DFT results

Te$_4$O$_9$ in R$\bar{3}$, rhombohedral, substitutional I on the Te site (I$_\text{Te}$) (6-fold site), 1 in every 8 substituted; HSE06+D3(BJ); theoretical largest spacing between adjacent energy levels near the Fermi level 1.238 eV; theoretical gap between the highest occupied and lowest unoccupied levels 0.732 eV; total spin moment per cell 1 μB; maximum local spin moment 0.175 μB
BaSrSiO4 in P21/m, neutral Ba vacancy, 28-atom cell; N12; theoretical largest spacing between adjacent energy levels near the Fermi level 4.640 eV; theoretical gap between the highest occupied and lowest unoccupied levels 0.030 eV
Cd$_3$PbSSe$_3$ in Pmm2, orthorhombic, substitutional Sn on the Pb site (Sn$_\text{Pb}$), 1 in every 4 substituted; HSE06; theoretical largest spacing between adjacent energy levels near the Fermi level 1.339 eV; theoretical gap between the highest occupied and lowest unoccupied levels 1.339 eV
InScRb$_2$Cl$_6$ in R$\bar{3}$, rhombohedral, neutral H in an interstitial position (H$_\text{i}$), supercell of 30 atoms; AM05 (remark: doubtful); theoretical largest spacing between adjacent energy levels near the Fermi level 1.280 eV
Sn2PtS2Se4 in P3m1, neutral S vacancy (next to 3 Sn), 36-atom cell; rev-vdW-DF2; theoretical largest spacing between adjacent energy levels near the Fermi level 0.309 eV; theoretical gap between the highest occupied and lowest unoccupied levels 0.309 eV
Sn$_2$Mg$_2$P$_3$As in C2, monoclinic, substitutional In on the Mg site (In$_\text{Mg}$), 1 in every 12 substituted; TM; theoretical largest spacing between adjacent energy levels near the Fermi level 1.195 eV; theoretical gap between the highest occupied and lowest unoccupied levels 0.000 eV
half-Heusler TiPtGe in F-43m, Y substituting for Ti, 1 in 8; HSE06; theoretical largest spacing between adjacent energy levels near the Fermi level 1.353 eV; theoretical gap between the highest occupied and lowest unoccupied levels 0.000 eV
calcium metagermanate perovskite in Pnma, orthorhombic; RS-DDH; theoretical largest spacing between adjacent energy levels near the Fermi level 4.645 eV; theoretical gap between the highest occupied and lowest unoccupied levels 4.645 eV
In$_3$ScS$_6$ in R3, rhombohedral; HSE06; theoretical largest spacing between adjacent energy levels near the Fermi level 2.342 eV; theoretical gap between the highest occupied and lowest unoccupied levels 2.342 eV
MgB$_4$ (magnesium tetraboride) in Pnma, orthorhombic; HSE03; theoretical largest spacing between adjacent energy levels near the Fermi level 0.579 eV; theoretical gap between the highest occupied and lowest unoccupied levels 0.579 eV
CdPbSeTe in R3m, rhombohedral, substitutional As on the Te site (As$_\text{Te}$), 1 in every 7 substituted; HSE06; theoretical largest spacing between adjacent energy levels near the Fermi level 1.801 eV; theoretical gap between the highest occupied and lowest unoccupied levels 0.000 eV
Al$_2$SSe$_2$ in I4$_1$md, tetragonal, substitutional As on the S site (As$_\text{S}$), 1 in every 6 substituted; r²SCAN+rVV10 (remark: doubtful); theoretical largest spacing between adjacent energy levels near the Fermi level 1.435 eV
orthorhombic perovskite barium titanate, substitutional Ca on the Ba site (Ca$_\text{Ba}$), 1 in every 8 substituted; HSE06; theoretical largest spacing between adjacent energy levels near the Fermi level 3.738 eV; theoretical gap between the highest occupied and lowest unoccupied levels 3.738 eV [observed: BaTiO3 (P4mm): band gap = 3.3 eV (n-type)]
MoNb$_2$O$_8$ in P1, triclinic; HSE06; theoretical largest spacing between adjacent energy levels near the Fermi level 3.189 eV; theoretical gap between the highest occupied and lowest unoccupied levels 3.189 eV
Ni$_2$Ti$_2$GeSi in R3m, rhombohedral, substitutional Pt on the Ni site (Pt$_\text{Ni}$) (next to 1 Ge, 3 Si and 4 Ti), 1 in every 8 substituted; HSE06; theoretical largest spacing between adjacent energy levels near the Fermi level 0.746 eV; theoretical gap between the highest occupied and lowest unoccupied levels 0.746 eV
ScMoO4F in C2/m, neutral O vacancy (site 2 of 3), 28-atom cell; HSE06; theoretical largest spacing between adjacent energy levels near the Fermi level 2.804 eV; theoretical gap between the highest occupied and lowest unoccupied levels 2.357 eV